Calculated properties

PET-MAD-S 1.6 (machine-learned potential) run on In2H2Cl3F (Fmmm, no. 69) (remark: doubtful: the cell and its end members may not have kept one structure) finished: energy of mixing from InHF2 and InHCl2 in the P4/mmm structure = 22.33 meV/atom
PET-MAD-S 1.6 (machine-learned potential) run on InHClF (Pmmm, no. 47) finished: energy of mixing from InHF2 and InHCl2 in the P4/mmm structure = -3.046 meV/atom